DFT results

Calculations on bis(N,N'-diisopropylacetamidinato)manganese adsorbed on a full inhibitor layer of aniline (bound by aniline → C6H6N* + ½ H2; 4.5 per nm²), less one molecule per cell, on clean TiN (100) facet (cell footprint 1.78 nm², gas pressure set to 10 Pa) with transition-state theory on r²SCAN+rVV10 (remark: not checked against measurements; with estimated vibrations) yield a log10 of the equilibrium fractional coverage by the intact molecule, ignoring reactions (250 °C) of -8.9.